Simulation summary

When Fe3Se (space group Cmcm) is calculated with GGA-PBEsol, the magnetic moment is 1.45 μ_B/atom.
We ran GGA-PBEsol on HfZrV2C2N2 (space group C2/m) (remark: doubtful) and found that its near-Fermi-level density of states (DOS, window half-width ≈ 0.4 eV) is 0.527 states/eV per atom, its spin polarisation of the electronic states near the Fermi level is -0.31 % and its maximum local spin moment is 0.862 μ_B.
We ran HSE on Ag₂CoMgCs₂S₄ (space group C222) and found that its calculated bandgap energy is 2.92 eV.
We ran GGA-PBEsol on Al₃GaInSb₅ (space group R3m) and found that its volume is 30.2 Å³ per atom.